clean Si(100)-p(2×2) with buckled dimers, I atom (in I3Ti; bonded to Ti) of reacted TiI4 (split into I3Ti (on Si) and I (on Si)), adsorbed at an areal density of 0.85/nm²; PBEsol ΔSCF on r2SCAN+rVV10 geometries (remark: its lab check passed, but had no case like this; other products may be lower; less sure, as electrons probably drifted into a level that the hole pulls down); I 3d5/2 XPS peak position on a binding-energy scale zeroed at the adsorbate-free surface's vacuum level and calibrated with one measured line: 624.58 eV